First-principles data

| compound | symmetry | theory | magnetic moment [μB/atom] |
|---|---|---|---|
| Sc₄Zr₄Pt₇Cu | P4̄3m | PBEsol | 0.00 |
| Na₂PdP₂S₆ | C2/m | r2SCAN+rVV10 | 0.00 |
| BaAg₂SnAs | I4mm | r2SCAN+rVV10 | 0.00 |
| (AsI₃)(PI₃) | R3 | r2SCAN+rVV10 | 0.00 |
| barium azide | I422 | r2SCAN | 0.00 |
| Hf₂SbN₂ | P3̄m1 | r2SCAN | 0.00 |
| MgHfF₆ | R3̄ | r2SCAN+rVV10 | 0.00 |
| KNaNb2N4 | I-4 | HSE06 | 0.00 |
| KAg₄GaSe₄ | P4̄2m | r2SCAN | 0.00 |
| Hg₃TiMoO₂F₈ | Pc | r2SCAN | 0.00 |
| LaB2N3 | Cmc21 | r2SCAN | 0.00 |
| HgGa2Se2 | P-3m1 | r2SCAN+rVV10 | 0.00 |